Relaxed structures from a DFT study of interstitial H at the threading screw (c-type) dislocation in AlN (P63mc)

They can include metastable forms and reference structures, such as a clean host or a free molecule. Learned potentials proposed many of the starting structures, and made any amorphous part.

The defect in the dipole's cell (Al336HN336, charge -2, net moment 1 μB), relaxed in r2SCAN:
673
Lattice="17.0646 -18.8737 2.4891 20.2065 18.8737 -2.4891 0 0 9.9566" pbc="T T T"
N 26.64 11.683 -1.436
N 17.371 11.68 -1.338
N 23.546 11.7 -1.251
N 15.836 14.345 -1.338
N 20.453 11.698 -1.218
N 18.907 14.412 -1.126
N 22.006 14.407 -1.072
Al 14.228 9.896 -1.015
Al 26.666 9.872 -0.896
Al 15.797 7.228 -0.816
Al 25.101 7.195 -0.762
Al 17.346 9.894 -0.767
Al 15.79 12.561 -0.833
N 20.458 17.113 -0.836
Al 20.447 9.894 -0.66
Al 23.553 9.892 -0.703
Al 25.116 12.575 -0.693
Al 18.894 7.197 -0.641
Al 22 7.194 -0.62
Al 18.892 12.595 -0.639
Al 22.003 12.588 -0.591
Al 17.328 15.291 -0.55
Al 17.341 4.509 -0.542
Al 23.562 4.499 -0.502
Al 20.445 4.502 -0.448
Al 20.447 15.284 -0.42
Al 18.892 1.813 -0.209
Al 21.994 1.807 -0.189
N 4.926 4.51 -0.123
H 27.298 1.397 -0.038
Al 1.821 0.885 0.054
Al 4.908 0.881 0.069
Al 32.879 0.916 0.12
Al 36 0.885 0.076
N 32.857 4.525 0.126
N 7.985 4.616 0.091
Al 14.117 -0.92 0.207
Al 23.532 -0.88 0.176
Al 7.945 0.925 0.24
N 9.336 2.077 0.167
Al 26.602 -0.94 0.4
N 9.598 7.207 0.408
Al 15.769 -3.577 0.5
Al 6.46 3.595 0.469
Al 25.079 -3.585 0.584
N 29.685 4.43 0.609
N 11.157 4.508 0.592
N 11.153 9.889 0.558
N 29.785 -4.514 0.691
Al 11.061 1.496 0.67
Al 12.666 -3.531 0.821
Al 31.326 3.522 0.778
Al 7.981 6.35 0.808
N 12.706 7.206 0.768
N 28.178 7.175 0.836
Al 26.606 -6.328 0.922
Al 29.703 -1.349 0.892
Al 9.449 3.772 0.88
N 14.256 9.899 0.886
N 7.978 -4.489 1.041
Al 28.102 -3.727 1
N 31.486 -1.922 1.039
N 12.866 1.965 1.043
N 26.63 9.872 1.004
N 26.576 4.478 1.097
N 14.274 4.557 1.107
N 15.811 7.213 1.085
N 25.063 7.192 1.134
N 17.356 9.904 1.132
N 15.805 12.606 1.061
Al 11.129 -6.291 1.164
N 9.562 -1.743 1.21
Al 29.767 6.227 1.209
Al 11.117 6.308 1.173
N 20.444 9.9 1.241
N 23.534 9.9 1.197
N 25.091 12.594 1.209
Al 9.568 -9 1.29
Al 29.739 -6.29 1.29
N 4.902 -4.476 1.327
N 18.891 7.188 1.259
N 21.982 7.188 1.282
Al 12.671 9.004 1.327
N 18.902 12.614 1.26
N 21.995 12.606 1.309
N 17.35 15.326 1.343
N 17.334 4.477 1.357
N 23.516 4.475 1.4
Al 28.219 8.955 1.434
Al 8.014 -6.309 1.533
Al 9.564 -3.626 1.499
N 6.435 -1.777 1.512
N 20.424 4.477 1.452
Al 14.222 11.698 1.476
N 20.452 15.308 1.478
Al 31.314 -3.637 1.617
N 3.357 -1.769 1.643
N 34.407 -1.734 1.57
N 24.939 1.741 1.636
N 15.755 1.75 1.594
Al 28.115 3.529 1.574
Al 12.699 3.683 1.564
Al 14.233 6.349 1.584
Al 26.646 6.275 1.604
Al 15.784 9.013 1.625
Al 26.651 11.64 1.645
N 18.855 1.771 1.692
N 21.933 1.768 1.714
Al 25.099 8.976 1.701
Al 17.333 11.7 1.739
Al 15.753 14.413 1.715
N 27.808 1.723 1.795
Al 17.33 6.302 1.822
Al 18.888 8.995 1.799
Al 21.996 8.99 1.828
Al 23.551 11.683 1.826
Al 6.468 -3.614 1.899
Al 15.766 3.61 1.928
Al 20.439 6.296 1.921
Al 23.548 6.289 1.863
Al 20.44 11.693 1.858
Al 18.876 14.397 1.949
N 17.294 -0.928 2.008
N 20.41 -0.925 2.015
N 1.816 0.927 1.954
N 4.912 0.929 1.974
N 35.976 0.94 1.968
N 32.782 1.01 2.041
Al 25.088 3.578 1.978
Al 21.997 14.382 2.004
Al 3.356 -3.601 2.053
N 14.09 -0.974 2.127
N 23.51 -0.94 2.085
N 7.949 0.937 2.103
Al 18.875 3.604 2.093
Al 21.983 3.6 2.112
Al 7.888 -0.891 2.21
Al 32.775 -0.897 2.177
Al 10.68 -0.732 2.189
Al 29.214 0.628 2.151
Al 14.127 0.949 2.198
Al 20.438 17.076 2.237
N 18.888 -14.367 2.3
N 18.867 -3.609 2.278
N 21.976 -3.617 2.314
N 26.568 -1.018 2.259
Al 1.8 -0.907 2.343
Al 4.896 -0.913 2.315
Al 35.952 -0.898 2.323
N 15.774 -14.356 2.366
N 15.75 -3.615 2.396
Al 26.371 0.816 2.424
Al 17.304 0.912 2.355
Al 20.404 0.911 2.402
Al 23.465 0.907 2.432
N 10.968 0.985 2.423
N 6.479 3.62 2.375
N 17.33 -11.677 2.487
N 20.436 -11.674 2.473
N 18.88 -8.983 2.515
N 17.32 -6.294 2.494
N 20.428 -6.293 2.454
N 25.078 -3.647 2.488
N 23.527 -11.646 2.604
N 15.774 -8.992 2.615
N 21.982 -8.978 2.56
N 23.537 -6.309 2.564
Al 3.362 1.783 2.648
N 14.216 -11.663 2.651
N 25.097 -9 2.749
N 14.21 -6.336 2.683
N 12.638 -3.682 2.727
Al 15.739 -1.766 2.739
Al 18.863 -1.779 2.689
Al 21.966 -1.786 2.728
Al 34.403 1.789 2.693
N 9.555 3.693 2.739
N 31.324 3.706 2.692
N 8.026 6.324 2.708
Al 17.331 -15.287 2.829
Al 20.43 -15.293 2.831
N 26.639 -6.341 2.819
N 29.658 -1.114 2.769
Al 6.44 1.783 2.76
N 11.077 -11.685 2.95
N 12.644 -8.99 2.86
Al 20.424 -4.476 2.938
N 28.165 -3.725 2.867
Al 25.048 -1.815 2.898
Al 14.231 -15.281 2.961
Al 18.883 -12.592 3.01
Al 17.327 -4.476 2.977
Al 23.519 -4.492 3.047
Al 9.495 1.846 3.036
Al 4.913 4.486 2.953
Al 15.782 -12.588 3.094
Al 21.974 -12.586 3.071
Al 17.337 -9.893 3.129
Al 20.429 -9.885 3.105
Al 18.882 -7.181 3.076
Al 21.972 -7.178 3.116
N 11.083 -6.304 3.065
N 11.157 6.277 3.074
N 29.745 6.326 3.106
Al 23.514 -9.871 3.231
N 9.531 -8.995 3.189
Al 15.792 -7.202 3.187
N 29.776 -6.287 3.19
Al 14.242 -4.539 3.175
Al 7.98 4.522 3.223
Al 32.905 4.547 3.168
N 12.706 8.972 3.228
Al 12.675 -12.582 3.321
Al 14.232 -9.887 3.298
Al 25.065 -7.202 3.304
Al 26.591 -4.537 3.338
Al 12.729 -1.961 3.318
Al 28.111 -1.891 3.267
Al 31.357 1.98 3.286
N 28.189 8.99 3.335
N 7.955 -6.333 3.433
N 9.424 -3.728 3.368
N 28.074 3.821 3.447
N 14.263 11.672 3.375
Al 26.632 -9.874 3.487
Al 12.678 -7.207 3.461
N 31.304 -3.518 3.513
N 12.668 3.523 3.463
N 14.246 6.274 3.479
N 26.586 6.352 3.502
Al 9.565 7.195 3.479
N 15.805 8.978 3.524
N 26.634 11.669 3.546
Al 11.118 -9.911 3.588
Al 28.184 -7.182 3.606
N 25.07 9.004 3.601
Al 11.122 9.891 3.638
N 17.369 11.677 3.636
N 15.85 14.362 3.602
Al 11.101 -4.52 3.656
N 29.68 1.415 3.695
Al 11.073 4.498 3.689
Al 29.743 4.53 3.67
N 17.342 6.272 3.721
N 18.901 8.978 3.698
N 21.99 8.987 3.729
N 23.545 11.703 3.727
Al 9.564 -7.222 3.816
Al 29.715 -4.481 3.78
N 6.43 -3.579 3.808
N 10.965 -1.379 3.792
N 15.781 3.565 3.818
N 20.435 6.277 3.82
N 23.523 6.279 3.764
N 20.454 11.694 3.759
N 25.057 3.56 3.879
Al 12.661 7.195 3.858
Al 28.213 7.185 3.907
N 18.917 14.398 3.851
N 22.013 14.406 3.906
N 3.342 -3.572 3.953
N 18.876 3.576 3.991
N 21.968 3.574 4.012
Al 14.224 9.89 3.964
N 7.91 -0.872 4.058
N 32.792 -0.81 4.083
N 14.12 0.867 4.114
Al 27.96 2.024 4.056
Al 26.66 9.867 4.085
Al 15.792 12.573 4.126
N 20.486 17.107 4.138
Al 7.966 -4.603 4.155
Al 9.289 -2.062 4.195
Al 31.031 -1.64 4.239
N 1.802 -0.876 4.241
N 4.888 -0.878 4.214
N 35.96 -0.865 4.215
N 17.3 0.879 4.247
Al 14.195 4.492 4.16
Al 26.597 4.599 4.21
Al 15.774 7.197 4.162
Al 25.086 7.218 4.22
Al 17.338 9.886 4.208
N 26.491 0.8 4.255
N 20.41 0.882 4.301
N 23.494 0.88 4.335
Al 12.459 1.771 4.277
Al 18.883 7.192 4.335
Al 20.443 9.89 4.318
Al 23.548 9.897 4.276
Al 18.894 12.586 4.338
Al 25.117 12.577 4.285
Al 4.9 -4.507 4.405
Al 17.311 4.498 4.433
Al 21.992 7.193 4.359
Al 22.003 12.588 4.387
Al 17.345 15.275 4.422
N 3.4 1.813 4.547
Al 20.431 4.501 4.529
Al 23.545 4.494 4.472
Al 6.435 -1.813 4.647
N 15.803 -1.821 4.635
N 18.887 -1.808 4.588
N 21.991 -1.813 4.627
Al 34.338 -1.777 4.606
Al 15.704 1.807 4.614
N 34.492 1.853 4.582
Al 20.456 15.28 4.555
N 17.332 -15.251 4.728
N 20.439 -15.26 4.731
Al 3.347 -1.808 4.727
N 6.531 1.808 4.661
N 20.439 -4.496 4.839
N 25.108 -1.827 4.795
Al 18.855 1.812 4.764
Al 21.965 1.816 4.806
Al 25.076 1.803 4.793
N 14.223 -15.232 4.854
N 18.888 -12.572 4.91
N 17.333 -4.502 4.876
N 23.553 -4.508 4.949
N 9.712 1.854 4.894
N 4.951 4.501 4.855
N 15.778 -12.56 4.994
N 21.992 -12.57 4.972
N 17.338 -9.887 5.028
N 20.44 -9.88 5.006
N 18.887 -7.189 4.976
N 21.993 -7.188 5.017
Al 1.834 0.888 5.03
Al 36.013 0.898 5.034
Al 17.324 -17.083 5.131
N 23.541 -9.879 5.13
N 15.794 -7.218 5.085
N 14.269 -4.61 5.071
N 28.186 -1.921 5.123
Al 17.346 -0.878 5.082
Al 20.44 -0.879 5.094
Al 4.945 0.879 5.058
N 31.601 2.116 5.148
N 8.065 4.514 5.113
N 32.936 4.653 5.062
N 12.669 -12.515 5.208
N 14.22 -9.863 5.195
N 25.099 -7.215 5.202
N 26.653 -4.556 5.228
N 12.913 -2.073 5.152
Al 14.304 -0.924 5.233
Al 23.546 -0.879 5.162
Al 8.138 0.918 5.168
Al 32.981 0.938 5.162
Al 26.695 -0.864 5.349
Al 15.783 -14.386 5.45
Al 18.883 -14.391 5.379
N 26.665 -9.892 5.386
N 12.653 -7.198 5.363
Al 18.89 -3.573 5.358
Al 21.992 -3.574 5.394
N 9.611 7.195 5.377
N 11.097 -9.874 5.487
N 28.226 -7.209 5.506
Al 20.437 -6.272 5.534
Al 15.793 -3.593 5.462
Al 6.485 3.579 5.464
N 11.154 9.882 5.537
Al 17.34 -11.691 5.566
Al 20.432 -11.685 5.551
Al 18.888 -8.981 5.592
Al 21.979 -8.973 5.642
Al 17.344 -6.281 5.569
Al 23.537 -6.277 5.647
N 11.09 -4.502 5.556
Al 25.097 -3.576 5.576
Al 11.182 -1.503 5.646
Al 29.871 1.359 5.57
N 11.18 4.502 5.583
N 29.748 4.571 5.553
Al 14.242 -11.667 5.723
Al 23.516 -11.671 5.693
Al 15.801 -8.997 5.695
N 9.538 -7.199 5.716
N 29.799 -4.514 5.677
Al 25.078 -8.989 5.83
Al 14.269 -6.347 5.775
Al 9.584 3.526 5.801
Al 31.424 3.825 5.808
Al 8.021 6.294 5.779
N 12.703 7.192 5.755
N 28.177 7.216 5.813
Al 12.679 -8.994 5.937
Al 26.629 -6.305 5.899
Al 12.799 -3.773 5.856
Al 28.174 -3.576 5.932
N 14.257 9.883 5.863
Al 11.123 -11.679 6.024
N 9.376 -1.964 6.007
N 28.109 1.939 5.968
N 14.264 4.488 6.043
N 26.637 9.904 5.985
N 15.836 12.551 6.028
Al 11.128 -6.308 6.128
N 7.967 -4.553 6.059
N 26.565 4.565 6.08
N 15.805 7.191 6.057
N 25.064 7.221 6.118
N 17.363 9.88 6.107
N 31.471 -1.817 6.229
N 12.683 1.741 6.211
Al 11.114 6.287 6.163
Al 29.776 6.31 6.211
N 18.895 7.182 6.236
N 20.448 9.896 6.219
N 23.535 9.911 6.176
N 18.913 12.6 6.24
N 25.102 12.609 6.184
Al 9.57 -9.002 6.265
Al 29.736 -6.284 6.271
N 4.903 -4.471 6.305
N 17.338 4.479 6.336
N 21.985 7.19 6.259
Al 12.672 8.992 6.306
N 22.003 12.607 6.287
N 17.375 15.301 6.333
N 20.437 4.476 6.43
N 23.531 4.476 6.373
Al 28.221 8.987 6.417
Al 14.231 11.68 6.446
Al 8.009 -6.348 6.534
Al 9.544 -3.686 6.525
Al 31.328 -3.63 6.541
N 34.484 -1.774 6.507
N 6.485 -1.749 6.543
N 15.812 1.779 6.517
Al 12.68 3.622 6.498
Al 28.191 3.676 6.489
Al 14.228 6.304 6.538
N 20.47 15.305 6.455
N 3.379 -1.767 6.628
Al 26.649 6.325 6.615
Al 15.784 8.995 6.598
Al 26.673 11.68 6.624
N 18.889 1.775 6.665
N 21.996 1.775 6.703
N 25.151 1.766 6.689
Al 25.103 9.001 6.685
Al 17.352 11.668 6.718
Al 15.822 14.31 6.716
Al 30.111 -0.778 6.831
Al 17.333 6.3 6.8
Al 23.554 6.295 6.837
Al 18.895 8.986 6.777
Al 22.001 8.992 6.807
Al 20.452 11.688 6.837
Al 23.561 11.692 6.804
Al 6.476 -3.609 6.878
N 1.856 0.927 6.929
N 36.057 0.937 6.936
Al 15.776 3.614 6.905
Al 20.444 6.294 6.899
Al 18.903 14.382 6.929
N 17.361 -17.049 7.026
Al 3.364 -3.599 7.034
N 17.342 -0.926 6.987
N 20.446 -0.919 6.994
N 4.962 0.93 6.953
N 33.086 0.934 7.016
Al 25.126 3.622 6.97
Al 22.014 14.382 6.983
N 14.298 -0.939 7.099
N 23.567 -0.921 7.054
N 8.163 0.976 7.088
Al 18.887 3.606 7.068
Al 22.003 3.606 7.098
Al 8.115 -0.949 7.155
Al 32.977 -0.898 7.162
Al 11.58 0.71 7.185
Al 14.366 0.887 7.212
Al 20.474 17.071 7.219
N 18.901 -14.367 7.279
N 15.791 -14.349 7.349
N 18.886 -3.606 7.258
N 21.999 -3.604 7.293
Al 1.825 -0.907 7.32
Al 4.937 -0.911 7.298
N 26.767 -0.878 7.277
Al 35.999 -0.902 7.29
Al 17.353 0.916 7.329
Al 26.9 1.078 7.342
N 20.44 -6.291 7.433
N 15.775 -3.616 7.368
N 11.27 -1.005 7.411
Al 20.45 0.916 7.378
Al 23.585 0.925 7.384
N 30.131 0.978 7.407
N 6.502 3.617 7.359
N 17.341 -11.672 7.465
N 20.449 -11.677 7.452
N 18.889 -8.983 7.493
N 21.995 -8.981 7.541
N 17.333 -6.294 7.47
N 23.553 -6.292 7.546
N 25.122 -3.596 7.471
N 23.553 -11.675 7.589
N 14.242 -11.622 7.622
N 15.786 -8.979 7.594
Al 3.396 1.784 7.622
N 25.105 -8.999 7.727
N 14.228 -6.319 7.676
N 12.695 -3.695 7.716
Al 18.898 -1.775 7.67
Al 22.011 -1.769 7.703
Al 6.516 1.767 7.695
Al 34.542 1.8 7.707
N 9.613 3.679 7.707
N 31.368 3.779 7.661
N 8.039 6.336 7.67
Al 17.342 -15.286 7.809
Al 20.446 -15.294 7.808
N 12.653 -8.97 7.838
N 26.656 -6.331 7.792
N 28.225 -3.67 7.832
Al 15.813 -1.782 7.76
Al 25.15 -1.729 7.822
Al 31.611 1.946 7.757
Al 14.235 -15.263 7.926
N 11.096 -11.641 7.931
Al 20.444 -4.471 7.916
Al 4.927 4.48 7.934
Al 18.891 -12.592 7.988
N 11.088 -6.275 8.03
Al 17.344 -4.478 7.951
Al 23.55 -4.463 8.02
Al 12.755 -1.853 8.025
Al 15.791 -12.577 8.067
Al 21.987 -12.594 8.053
Al 17.344 -9.888 8.108
Al 20.437 -9.885 8.084
Al 18.892 -7.179 8.054
Al 21.987 -7.173 8.094
N 11.161 6.302 8.064
N 29.748 6.307 8.11
Al 23.528 -9.885 8.208
N 9.535 -8.965 8.168
Al 15.805 -7.192 8.173
N 29.775 -6.307 8.172
Al 14.273 -4.52 8.202
Al 8.008 4.537 8.152
Al 32.926 4.557 8.192
N 12.709 8.987 8.205
Al 12.714 -12.508 8.307
Al 14.246 -9.861 8.278
Al 25.077 -7.195 8.277
Al 26.627 -4.517 8.278
Al 9.526 1.957 8.291
N 28.13 3.691 8.314
N 28.189 8.985 8.316
N 14.265 11.675 8.347
Al 12.684 -7.188 8.435
N 7.995 -6.271 8.43
N 31.412 -3.718 8.428
N 9.576 -3.526 8.423
Al 28.166 -1.906 8.37
N 12.82 3.726 8.367
N 14.286 6.331 8.438
Al 26.634 -9.886 8.463
N 26.606 6.31 8.506
Al 9.567 7.202 8.463
N 15.816 8.998 8.499
Al 11.125 -9.877 8.571
Al 28.184 -7.192 8.588
N 29.9 -1.233 8.64
Al 11.145 4.517 8.65
Al 29.731 4.456 8.645
N 25.079 8.996 8.582
Al 11.12 9.892 8.617
Al 11.172 -4.501 8.654
Al 29.754 -4.507 8.746
N 17.354 6.282 8.702
N 23.526 6.278 8.736
N 18.906 8.981 8.678
N 21.993 8.988 8.707
Al 9.581 -7.194 8.808
N 6.461 -3.562 8.769
N 11.286 1.368 8.779
N 15.811 3.579 8.815
N 20.442 6.278 8.799
Al 12.678 7.212 8.824
N 3.362 -3.571 8.933
N 25.065 3.566 8.864
Al 28.219 7.171 8.893
N 32.965 -0.858 9.028
N 18.896 3.576 8.968
N 21.984 3.576 8.995
Al 8.046 -4.493 9.115
N 8.123 -0.866 9.07
N 14.34 0.869 9.058
Al 31.514 -2.001 9.161
Al 9.784 -1.771 9.228
N 1.83 -0.877 9.22
N 4.944 -0.876 9.191
N 36.008 -0.871 9.193
N 17.357 0.88 9.228
Al 12.959 2.058 9.188
Al 26.701 4.48 9.152
Al 14.276 4.599 9.16
Al 29.963 0.682 9.263
N 26.676 0.839 9.314
N 20.434 0.88 9.274
N 23.525 0.864 9.271
Al 4.93 -4.495 9.381
N 3.373 1.815 9.521
Al 6.54 -1.806 9.565
N 18.864 -1.805 9.57
N 21.98 -1.81 9.603
Al 34.436 -1.797 9.627
N 6.451 1.825 9.59
N 34.459 1.831 9.606
N 20.454 -15.259 9.708
N 17.349 -15.249 9.71
Al 3.386 -1.807 9.698
N 15.727 -1.805 9.661
N 25.081 -1.825 9.721
Al 15.81 1.813 9.655
Al 25.085 1.806 9.7
N 31.385 1.875 9.661
N 14.242 -15.231 9.834
N 20.428 -4.493 9.816
N 18.892 -12.568 9.888
N 17.309 -4.492 9.854
N 23.542 -4.506 9.92
N 12.547 -1.854 9.883
N 15.783 -12.551 9.968
N 21.997 -12.574 9.952
N 17.332 -9.875 10.008
N 20.438 -9.879 9.984
N 18.878 -7.183 9.955
N 21.986 -7.186 9.993
Al 17.373 -17.082 10.111
N 23.539 -9.88 10.105
N 15.77 -7.186 10.07
N 14.191 -4.511 10.093
Al 17.311 -0.877 10.07
Al 20.427 -0.88 10.07
N 12.686 -12.508 10.206
N 14.219 -9.853 10.177
N 25.086 -7.224 10.175
N 26.617 -4.593 10.175
N 28.049 -2.044 10.221
N 12.639 -7.188 10.333
Al 18.876 -3.572 10.335
Al 15.797 -14.374 10.421
Al 18.896 -14.387 10.357
N 26.663 -9.888 10.364
Al 21.982 -3.574 10.369
Al 17.342 -11.683 10.543
Al 20.435 -11.684 10.529
N 11.095 -9.873 10.469
N 28.219 -7.208 10.489
Al 20.43 -6.27 10.511
N 11.069 -4.502 10.548
Al 18.885 -8.977 10.571
Al 21.977 -8.972 10.617
Al 17.333 -6.272 10.551
Al 23.528 -6.278 10.62
Al 14.253 -11.656 10.711
Al 23.521 -11.671 10.662
Al 15.793 -8.977 10.675
N 9.54 -7.192 10.705
Al 14.229 -6.293 10.748
Al 25.072 -8.994 10.806
Al 12.676 -8.985 10.916
Al 11.122 -11.684 11.009
N 17.344 -17.054 12.011
